formula	space group	functional	unit cell dimension a [Å]	c-axis lattice parameter [Å]	crystal density [g/cc]	mean nearest-neighbour distance [Å]
HfSSe	P3m1	PBE+D3(BJ)	3.661	5.935	6.979	2.583